[HSE06-D3(BJ)//r2SCAN+rVV10 with a CCSD(T) cluster correction] α-cristobalite SiO2(101) with 4.9 single silanols per nm², reaction O-AlCl2* + N2H4 → O-AlCl(NHNH2)* + HCl (co-reactant's ligand exchange; following O-H* + AlCl3 → O-AlCl2* + HCl; the grafted Al is bonded to one O and one OH of the surface), 1.63 nm² cell (remark: not checked against measurements; includes a rearrangement of the surface): reactant Ead (negative for exothermic adsorption) = -1.21 eV
[rev-vdW-DF2//r2SCAN+rVV10] Ge(100)-2×1 with the dangling bond of every dimer atom saturated by one Br, etch step (*Ge)2(*GeBr)GeBr + H2O(g) → (*Ge)2GeBr(OH) + *GeHBr (H2O breaking the Ge-Ge dimer bond), 1.28 nm² surface cell (remark: not checked against measurements): initial-state adsorption energy Ead (negative for binding) = -0.47 eV, E_rxn (product minus isolated reactants) = 0.97 eV, energy of reaction from isolated reactants to product at the most favorable site sampled = 0.79 eV
[RPBE//r2SCAN+rVV10] β-Si3N4(0001) with 6.0 NH2 and 6.0 NH per nm², reaction N-SiH(NH2)(NMe2)* + NH3 → N-SiH(NH2)2* + HNMe2 (co-reactant's ligand exchange; following N-H* + SiH(NMe2)3 → N-SiH(NMe2)2* + HNMe2 and then N-SiH(NMe2)2* + NH3 → N-SiH(NH2)(NMe2)* + HNMe2; the grafted Si is bonded to one NH of the surface), 1.50 nm² cell (remark: not checked against measurements): reactant Ead (negative for exothermic adsorption) = -0.06 eV, reaction energy with reactants and products at infinite separation = -0.11 eV, ΔE_rxn (separated reactants → separated products, best site found) = -0.08 eV, reaction energy from isolated reactants to adsorbed products (before desorption) = 0.02 eV, gaseous product desorption energy = -0.13 eV